Computed values

crystal	space group	case	functional	result
Rh2O3(II)-type In2O3	-	-	r2SCAN meta-GGA	mean relative phonon linewidth at room temperature (r2SCAN) 1.9 %; maximum directional lattice thermal conductivity at room temperature from the Boltzmann transport equation with r2SCAN 11.95 W m-1 K-1; Λ50 at room temperature (phonon BTE, r2SCAN) 87.2 nm; mean κ_lat at room temperature with no phonon–isotope scattering (r2SCAN phonon BTE) 11.81 W m-1 K-1; four-phonon scattering fraction for heat-carrying modes at room temperature from the Boltzmann transport equation with r2SCAN 4 %
Mg2IrH6	Fm-3m, cubic	-	DFT (PBEsol)	logarithmically averaged phonon energy ħω_log 57.8 meV; λL (clean limit) 85 nm; superconducting coherence length in the clean limit 1 nm; relative spread of the superconducting gap Δk across the Fermi surface 12 %; product λ⟨ω²⟩ of EPC constant and mean square phonon frequency 19508 meV²
Ag2HF3	P-1, triclinic	-	HSE06 hybrid DFT	calculated bandgap 2.48 eV
BaCdSnAs	P4/nmm	wavelength: 1550, thickness: 10	r2SCAN meta-GGA	minimum ħω_p over polarizations 0.58 eV; principal plasma energy ratio ħω_p,mid/ħω_p,max 1; reflectance at 1550 nm 65 %; −ε′/ε″ (1550 nm) 0.95; lightness in CIE L*a*b* colour space 63; redness (a*) 2